Q: What does PBEsol ΔSCF on r2SCAN+rVV10 geometries give for a surface Si atom (bonded to 4 Ni and Si, and to C of the adsorbate; level with the adsorbate-free surface's top heavy atom) beside intact adsorbed acetic acid on bare NiSi(010), in the setting Pnma, whose b is the shortest axis (coverage 0.89 per nm²) (remark: its lab check passed, but had no case like this; the thin slab distorts; the surface is metastable, as it has a lower form; at best metastable, as a reacted form is lower)?
A: The Si 2p3/2 BE (vs. EF, one-point calibration to experiment) is 99.40 eV and the Si 2p3/2 binding energy shift relative to the substrate peak is -0.37 eV.

Task: estimate the RPBE ΔSCF on r2SCAN+rVV10 geometries result for a surface Si atom (bonded to 3 Co and 2 Si, and to Cl and W of the adsorbate; 0.1 Å above the adsorbate-free surface's top heavy atom) beside reacted WCl5 (split into Cl2W (on Co and Si), 2 × Cl (on Si) and Cl (on Co and Si)) on clean Si-Co-Si trilayer-terminated CoSi2(111) (coverage 0.91 × 10¹⁴ cm⁻²) (remark: its lab check passed, but had no case like this; other products may be lower).
Answer: Si 2p3/2 BE (vs. EF, one-point calibration to experiment) 99.68 eV and Si 2p3/2 binding energy shift relative to the substrate peak 0.19 eV

Task: estimate the r2SCAN ΔSCF on r2SCAN+rVV10 geometries result for a surface Si atom (bonded to 3 Si, and to N of the adsorbate; 0.4 Å below the adsorbate-free surface's top heavy atom) beside intact adsorbed Co(CO)3(NO) on pristine p(2×2)-reconstructed Si(100) with buckled dimers (coverage 0.85 × 10¹⁴ cm⁻²) (remark: its lab check passed, but had no case like this).
Answer: Si 2p3/2 BE (vs. E_vac of the adsorbate-free surface, one-point calibration to experiment) 104.62 eV, Si 2p3/2 binding energy shift relative to the substrate peak 0.37 eV, initial-state part of BE(Si 2p3/2) − BE(substrate Si 2p3/2) 0.34 eV and final-state term of ΔEB(Si 2p3/2) relative to the substrate peak 0.03 eV

Task: estimate the HSE06 ΔSCF on r2SCAN+rVV10 geometries result for a Si atom (in a molecule with no bond to the surface; bonded to 2 H and 2 N) of intact adsorbed SiH2(NHtBu)2 on α-cristobalite SiO2(101) with 4.9 single silanols per nm² (coverage 0.61 per nm²) (remark: its lab check passed, but had no case like this).
Answer: Si 2p3/2 BE (vs. E_vac of the adsorbate-free surface, one-point calibration to experiment) 106.90 eV and Si 2p3/2 binding energy shift relative to the substrate peak -1.79 eV

Task: estimate the r2SCAN ΔSCF on r2SCAN+rVV10 geometries result for a surface Si atom (bonded to 2 Si and Ge, and to O of the adsorbate; 1.3 Å below the adsorbate-free surface's top heavy atom) beside reacted N2O (split into N2 (with no bond to the surface) and O (on Si)) on hydrogen-passivated Si0.5Ge0.5(100)-2×1 surface (one H on each dimer atom) (coverage 0.82 × 10¹⁴ cm⁻²) (remark: one random arrangement of the alloy; other products may be lower).
Answer: Si 2p3/2 BE (vs. E_vac of the adsorbate-free surface, one-point calibration to experiment) 104.80 eV, Si 2p3/2 binding energy shift relative to the substrate peak 0.84 eV, initial-state part of BE(Si 2p3/2) − BE(substrate Si 2p3/2) 0.46 eV and final-state term of ΔEB(Si 2p3/2) relative to the substrate peak 0.38 eV

Task: estimate the HSE06 ΔSCF on r2SCAN+rVV10 geometries result for a Si atom (bonded to O and 3 C) of intact adsorbed SiMe3(OH) on a-Al2O3 with OH coverage of 7.2 nm⁻² (coverage 0.90 × 10¹⁴ cm⁻²) (remark: its lab check passed, but had no case like this; one small patch, and a learned potential made the glass; the surface is metastable, as it has a lower form).
Answer: Si 2p3/2 BE (vs. E_vac of the adsorbate-free surface, one-point calibration to experiment) 107.15 eV

Task: estimate the r2SCAN ΔSCF on r2SCAN+rVV10 geometries result for a Si atom (bonded to C and 3 Cl, and to O of the surface) of intact adsorbed Si(nPr)Cl3 on hydroxylated m-HfO2(-111) slab with 2.3 singly coordinated and 2.3 bridge-bonded OH groups per nm² of surface (coverage 0.76 × 10¹⁴ cm⁻²) (remark: its lab check passed, but had no case like this; at best metastable, as a reacted form is lower).
Answer: Si 2p3/2 BE (vs. E_vac of the adsorbate-free surface, one-point calibration to experiment) 107.99 eV

Q: What does HSE06 ΔSCF on r2SCAN+rVV10 geometries give for a surface Si atom (bonded to 3 N, and to O of the adsorbate; 2.3 Å below the adsorbate-free surface's top heavy atom) beside reacted O2 (split into O (on N) and O (on Si)) on amorphous Si3N4 (NH2: 4.3 nm⁻², NH: 4.3 nm⁻²) (coverage 0.86 × 10¹⁴ cm⁻²) (remark: its lab check passed, but had no case like this; one small patch, and a learned potential made the glass; the surface is metastable, as it has a lower form; other products may be lower)?
A: The Si 2p3/2 BE (vs. E_vac of the adsorbate-free surface, one-point calibration to experiment) is 105.19 eV and the Si 2p3/2 binding energy shift relative to the substrate peak is -0.08 eV.

Task: estimate the HSE06 ΔSCF on r2SCAN+rVV10 geometries result for a Si atom (bonded to 2 H and 2 Cl, and to O of the surface) of intact adsorbed SiH2Cl2 on bare MgO(100) (coverage 0.71 per nm²) (remark: its lab check passed, but had no case like this; a bond of the surface opens).
Answer: Si 2p3/2 BE (vs. E_vac of the adsorbate-free surface, one-point calibration to experiment) 106.34 eV

Task: estimate the r2SCAN ΔSCF on r2SCAN+rVV10 geometries result for a Si atom (in Cl5Si2; bonded to 2 Cl and Si, and to O of the surface) of reacted Si2Cl6 (split into Cl5Si2 (on O) and Cl (on Ga)) on amorphous InGaZnO4 with 6.9 OH per nm² (coverage 0.86 per nm²) (remark: its lab check passed, but had no case like this; one small patch, and a learned potential made the glass; the surface is metastable, as it has a lower form; other products may be lower).
Answer: Si 2p3/2 BE (vs. E_vac of the adsorbate-free surface, one-point calibration to experiment) 107.43 eV

Task: estimate the PBEsol ΔSCF on r2SCAN+rVV10 geometries result for a Si atom (bonded to 2 H) of gaseous silylene (SiH2) (free molecule).
Answer: Si 2p3/2 BE (vs. E_vac, one-point calibration to experiment) 108.42 eV and XPS chemical shift of Si 2p3/2 vs. Si bonded to 4 H in SiH4(g) 1.32 eV

Task: estimate the r2SCAN ΔSCF on r2SCAN+rVV10 geometries result for a Si atom (bonded to N of the surface) of reacted SiCl4 (split into Si (on N) and 4 × Cl (on Ta)) on TaN(100) (cubic, clean, distorted) (coverage 0.65 × 10¹⁴ cm⁻²) (remark: its lab check passed, but had no case like this; the thin slab distorts; the surface is metastable, as it has a lower form; the slab is probably too thin, so it may be 0.4 eV off; other products may be lower).
Answer: Si 2p3/2 BE (vs. EF, one-point calibration to experiment) 101.26 eV

Task: estimate the RPBE ΔSCF on r2SCAN+rVV10 geometries result for a Si atom (in Cl4Si2; bonded to 2 Cl and Si, and to 2 Ru of the surface) of reacted Si2Cl6 (split into Cl4Si2 (on O and Ru) and 2 × Cl (on Ru)) on (0001) face of ruthenium with 25% of its hcp hollows filled by oxygen in a 2×2 superstructure (coverage 0.99 × 10¹⁴ cm⁻²) (remark: its lab check passed, but had no case like this; other products may be lower).
Answer: Si 2p3/2 BE (vs. EF, one-point calibration to experiment) 100.59 eV

Task: estimate the PBEsol ΔSCF on r2SCAN+rVV10 geometries result for a surface Si atom (bonded to 2 Si and 4 Ti, and to Ta of the adsorbate; 0.1 Å below the adsorbate-free surface's top heavy atom) beside reacted Ta(NMe2)5 (split into C8H24N4Ta (on Si and Ti) and C2H6N (on Ti)) on clean C54 TiSi2(001) surface (coverage 0.64 × 10¹⁴ cm⁻²) (remark: its lab check passed, but had no case like this; the thin slab distorts; the surface is metastable, as it has a lower form; other products may be lower).
Answer: Si 2p3/2 BE (vs. EF, one-point calibration to experiment) 99.05 eV and Si 2p3/2 binding energy shift relative to the substrate peak -0.11 eV

Q: What does PBEsol ΔSCF on r2SCAN+rVV10 geometries give for a Si atom (bonded to H and 3 Cl) of intact adsorbed SiHCl3 on clean (110)-oriented RuAl surface (coverage 1.00 × 10¹⁴ cm⁻²) (remark: its lab check passed, but had no case like this; at best metastable, as a reacted form is lower)?
A: The Si 2p3/2 BE (vs. EF, one-point calibration to experiment) is 102.74 eV.

Task: estimate the PBEsol ΔSCF on r2SCAN+rVV10 geometries result for a Si atom (bonded to 4 N) of gaseous tetrakis(dimethylamino)silane (Si(NMe2)4) (free molecule).
Answer: Si 2p3/2 BE (vs. E_vac, one-point calibration to experiment) 106.01 eV and XPS chemical shift of Si 2p3/2 vs. Si bonded to 4 H in SiH4(g) -1.09 eV